Calculated properties

1. Ni(SO4)2 (space group R3, No. 146): r2SCAN+U E_form -1.15 eV per atom
2. ordered Cs0.6Rb0.4I (space group C2/m, No. 12): r2SCAN+rVV10 E_form -1.74 eV per atom
3. Sc3Ni8Bi (space group P3m1): r2SCAN E_form -0.34 eV per atom
4. Hg2IrF8 (space group C2/m, No. 12): r2SCAN E_form -1.64 eV per atom
5. GaHfTe (space group P4/nmm): r2SCAN E_form -0.63 eV per atom
6. LiTcF5 (space group C2/c): r2SCAN E_form -2.65 eV per atom
7. Tl2CaCdF6 (space group P4/mmm, No. 123): r2SCAN E_form -2.75 eV per atom
8. CaBeAsF (space group P4/nmm, No. 129): r2SCAN E_form -2.08 eV per atom
9. Sn5AsSe4 (space group I4/m, No. 87): r2SCAN+rVV10 E_form -0.35 eV per atom
10. Ag2CdTiS4 (space group I-42m, No. 121): r2SCAN E_form -0.78 eV per atom
11. Ti3NiRu2 (space group P4/mmm): r2SCAN E_form -0.66 eV per atom
12. Zr4AlGe7 (space group I-4m2): r2SCAN E_form -0.64 eV per atom